Simulation summary

Fe8Pt in I4/mmm, No. 139, (110) surface, terminated by 3 Fe over 3 Fe and, on the other side, terminated by Fe2Pt over 3 Fe by r²SCAN => average surface formation energy 2.30 J/m², azimuthally averaged mean surface stress (tensile > 0) 1.9 N/m
Ca3PtSi3 in C2/m, (001) surface, ending in Ca over Pt and, on the other side, ending in CaSi over CaSi, CaSi and CaSi by r²SCAN => average surface formation energy 0.85 J/m², azimuthally averaged mean surface stress (tensile > 0) 1.0 N/m
MgV6O15 in Cm, No. 8, (100) surface, terminated by a half-occupied layer of O over O and O and, on the other side, terminated by a half-occupied layer of O over O and Mg by r²SCAN => average surface formation energy 0.51 J/m², azimuthally averaged mean surface stress (tensile > 0) 0.2 N/m
La2Co3NiP4 in P-4m2, No. 115, (101) surface, terminated by a half-occupied layer of La over NiP and, on the other side, terminated by a half-occupied layer of La over CoP by r²SCAN => average surface formation energy 1.37 J/m², azimuthally averaged mean surface stress (tensile > 0) 1.7 N/m
TbRhIn5 in P4/mmm, No. 123, (100) surface, terminated by 3 In over TbRhIn2 and, on the other side, terminated by TbRhIn2 over 3 In by r²SCAN => average surface formation energy 0.97 J/m², azimuthally averaged mean surface stress (tensile > 0) 1.7 N/m
Sr2Mg3Cu2 in C2/m, No. 12, (001) surface, terminated by Mg over Cu and, on the other side, terminated by Cu over Sr by r²SCAN => average surface formation energy 0.73 J/m², azimuthally averaged mean surface stress (tensile > 0) 0.6 N/m
YScNi2Al in Imm2, No. 44, (101) surface, terminated by Al over Sc and, on the other side, terminated by Y over 2 Ni by r²SCAN => average surface formation energy 1.72 J/m², azimuthally averaged mean surface stress (tensile > 0) 1.7 N/m
ZrB12 in Fm-3m, (111) surface, ending in 3 B over Zr and, on the other side, ending in 6 B over 3 B by r²SCAN => average surface formation energy 3.00 J/m², azimuthally averaged mean surface stress (tensile > 0) 1.7 N/m
NiPt5 in P4/mmm, No. 123, (001) surface, terminated by Pt over Pt, Pt, Pt and Ni and, on the other side, terminated by Pt over Ni by r²SCAN => average surface formation energy 1.93 J/m², azimuthally averaged mean surface stress (tensile > 0) 3.1 N/m
InAlP2 in I-42d, (001) surface, ending in half a plane of InAl over 2 P by r²SCAN => average surface formation energy 1.23 J/m², energy of the lowest unoccupied surface state below the CBM 0.50 eV, azimuthally averaged mean surface stress (tensile > 0) 0.0 N/m
La21Mn8C12Sb7 in Fm-3m, No. 225, (111) surface, terminated by 3 Sb over 3 La and, on the other side, terminated by 3 Mn over 3 C by r²SCAN => average surface formation energy 0.95 J/m², azimuthally averaged mean surface stress (tensile > 0) 0.6 N/m
Zr3TiZn8 in R3m, No. 160, (10-11) surface, terminated by Zn over Zr, 3 Zn, Zr, Zn and Ti and, on the other side, terminated by Zr over 3 Zn and Ti by r²SCAN => average surface formation energy 1.69 J/m², azimuthally averaged mean surface stress (tensile > 0) 1.3 N/m